Calculated properties

With r²SCAN, we obtain for Co substituting for Ni in Ni2GaO4 (space group I41/amd) (1 in 8) (remark: doubtful) an electronic DOS in a window of about ±0.4 eV centered on the Fermi energy of 0.356 states/eV per atom, a spin polarization near the Fermi level of 87.03 %, a net magnetic moment of the simulation cell (spin only) of 11 Bohr magnetons and a maximum atom-resolved spin moment of 1.463 Bohr magnetons.

With PBEsol, we obtain for a neutral V_Ir center in IrCo₂Ni (space group I4̄m2) (simulation box of 32 atoms) an electronic DOS in a window of about ±0.4 eV centered on the Fermi energy of 1.454 states/eV per atom, a spin polarization near the Fermi level of -20.59 %, a net magnetic moment of the simulation cell (spin only) of 32.22 Bohr magnetons and a maximum atom-resolved spin moment of 1.649 Bohr magnetons.

Calculations on W₃AgRh₈ (space group P1) (dopants far apart) with optB86b-vdW (remark: doubtful: the average over energy may be far from the value at the Fermi level itself, and can even change the other way) yield an electronic DOS in a window of about ±0.4 eV centered on the Fermi energy of 0.722 states/eV per atom.

Calculations on EuAg₂Si₂ (space group Fmmm) with TASK yield an electronic DOS in a window of about ±0.4 eV centered on the Fermi energy of 1.427 states/eV per atom, a spin polarization near the Fermi level of 83.63 % and a maximum atom-resolved spin moment of 6.437 Bohr magnetons.

Calculations on a neutral V_C center (next to 3 Al and 3 Ti) in Al₄Ti₂C₅ (space group R3̄m) (simulation box of 33 atoms) with r²SCAN yield an electronic DOS in a window of about ±0.4 eV centered on the Fermi energy of 0.190 states/eV per atom.

Calculations on TaVGa (space group Imma) with HSE06 yield an electronic DOS in a window of about ±0.4 eV centered on the Fermi energy of 0.530 states/eV per atom.

Calculations on a Mg_Sc center in Sc₄Rh₇Ge₆ (space group Im3̄m) (sublattice concentration 1/8) with r²SCAN yield an electronic DOS in a window of about ±0.4 eV centered on the Fermi energy of 0.392 states/eV per atom.

With r²SCAN, we obtain for Li₅Y₃ (space group Amm2) (remark: doubtful) an electronic DOS in a window of about ±0.4 eV centered on the Fermi energy of 0.999 states/eV per atom, a G_Hill of 12.72 GPa, a Young's modulus E in the Hill approximation of 32.45 GPa, a frequency of the highest optical mode at Γ in the computed cell of 344.1 1/cm, a Poisson's ratio from the Hill-averaged bulk and shear moduli of 0.275 and a longitudinal sound speed in the polycrystalline material of 4.089 km/s.

Calculations on Sr2LaO3 (space group C2/m) with TM yield an electronic DOS in a window of about ±0.4 eV centered on the Fermi energy of 0.263 states/eV per atom.

With PBEsol, we obtain for Y2TaNbSe8 (space group C2) an electronic DOS in a window of about ±0.4 eV centered on the Fermi energy of 0.147 states/eV per atom and an energy relative to the composition-weighted average of YNbSe₄ and YTaSe₄ in their C2/c forms of -0.193 meV atom⁻¹.

With PBEsol, we obtain for a Si_In center in Mg₂TiRh₄In (space group P4/mmm) (sublattice concentration 1/4) an electronic DOS in a window of about ±0.4 eV centered on the Fermi energy of 0.258 states/eV per atom.

With PBEsol, we obtain for a neutral V_Ni center (site 3 of 5) in Mn₂FePdNi₈ (space group Amm2) (simulation box of 24 atoms) an electronic DOS in a window of about ±0.4 eV centered on the Fermi energy of 1.012 states/eV per atom, a spin polarization near the Fermi level of -4.89 %, a net magnetic moment of the simulation cell (spin only) of 28.36 Bohr magnetons and a maximum atom-resolved spin moment of 3.388 Bohr magnetons.